compound; symmetry; functional; TCR at 300 K [% per K]; electrical resistivity at 77 K [uOhm cm]; lowest 8 nm nanowire resistivity among the three axes at 300 K [uOhm cm]; current-weighted carrier mean free path ℓ (300 K) [nm]; transport relaxation time τtr (Drude model, 300 K) [fs]; κel at 300 K from the Wiedemann–Franz relation [W m-1 K-1]
WNiP; P-62m; r2SCAN meta-GGA; 0.38; 15; 130; 2.4; 5.5; 7.1
LaPtGe; I41md; PBEsol with spin–orbit coupling; 0.34; 28; 140; 2.0; 4.5; 5.7